First-principles data

Task: estimate the HISS result for an O vacancy with added NH near the interface of amorphous Al2O3 on amorphous InGaZnO4 (6.4 Å into the amorphous InGaZnO4 from interface 1) (remark: one site in one model; the defect moves or rebonds away from this site; a lower structure may be missing; the passivant doesn't stay bonded at the defect; includes a wider rearrangement of the stack; an unsure charge correction; its depth differs with its charge; not checked against measurements).
Answer: passivation energy relative to N$_2$ and H$_2$ molecular reservoirs (negative = exothermic), E$_F$ at midgap of amorphous InGaZnO$_4$ -0.38 eV and E$_{pass}$ for NH$_3$ passivation with H$_2$ evolution, negative if exothermic, E$_F$ = midgap of amorphous InGaZnO$_4$ 0.84 eV

Q: What does HISS give for an As dangling bond (backed by two Ga and one Al) with added NH2 near the interface of Al2O3 on As-terminated GaAs(001) (depth 1.0 Å in GaAs from interface 2, between its lower As-terminated (001) face and Al$_2$O$_3$) (remark: one site in one model; the site was built around H, so may be tight; a lower structure may be missing; the passivant also bonds to other atoms; not checked against measurements)?
A: The ΔE$_{rxn}$ for passivation against N$_2$ and H$_2$ molecules at a mid-gap E$_F$ of GaAs (negative exothermic) is -1.13 eV and the passivation reaction energy (negative if exothermic) from NH$_3$, releasing 1/2 H$_2$, Fermi level at mid-gap of GaAs is 0.09 eV.